Calculated properties

Au2ZnO4 in I41/amd / revPBE+D3(BJ) / hole effective mass (harmonic mean over directions) 1.236 m_e
Li$_4$YTaO$_6$ in C2 / DFT-PBEsol / mean atomic volume 10.1 A^3/atom
CaCN$_2$ in R$\bar{3}$m / GW (G0W0@PBE) / calculated bandgap energy 5.44 eV
Li2Ca2Mg2O5 in P-3m1 / MACE-MPA-0 (machine-learned potential) (remark: without LO-TO splitting) / highest-frequency Γ mode without LO–TO splitting 572 1/cm